DFT results

| Crystal | Symmetry | Functional | Average bond length from Pt to its 5 closest atoms [angstrom] |
|---|---|---|---|
| PtNiBa2Ge6 | Amm2 | r²SCAN | 2.553 |